Compound & Space group & Case & Theory & Result \\
\hline
CoNiO₂(11-20) surface & R-3m & slab thickness = 7.0 Å & r²SCAN & electronic DOS in a window of about ±0.2 eV centered on the Fermi energy 0.478 states/eV per atom \\
HfSeTe & Cm & two-dimensional crystal, 2 monolayers & LDA & electronic DOS in a window of about ±0.2 eV centered on the Fermi energy 0.194 states/eV per atom \\
TiHf₃C₂N₂(110) surface & P4mm & slab thickness = 9.1 Å & PBE & electronic DOS in a window of about ±0.2 eV centered on the Fermi energy 0.177 states/eV per atom \\
CdGePAs & R3m & - & PBEsol & electronic DOS in a window of about ±0.2 eV centered on the Fermi energy 0.355 states/eV per atom \\
Zr₂Hf₂CN₃(11-20) surface & R3m & slab thickness = 4.8 Å & r²SCAN & electronic DOS in a window of about ±0.2 eV centered on the Fermi energy 0.507 states/eV per atom \\
AlCaSi & - & (11-20)-oriented film, film thickness ~10 Å, plane indexed on the ordered lattice, Ba replacing the outermost Ca atoms & PBEsol & electronic DOS in a window of about ±0.2 eV centered on the Fermi energy 0.443 states/eV per atom \\
ReVSi₄ & - & (100)-oriented film, ~8 Å thick ({001} of the parent tetragonal lattice), outermost Si replaced by Ga & PBEsol & electronic DOS in a window of about ±0.2 eV centered on the Fermi energy 0.760 states/eV per atom \\
Ni₂CoFe & P4mm & - & PBEsol & electronic DOS in a window of about ±0.2 eV centered on the Fermi energy 1.006 states/eV per atom; Fermi-surface average of v_F 2.794 10⁵ m/s; spin polarization near the Fermi level -62.10 %; maximum local spin moment 2.519 μB \\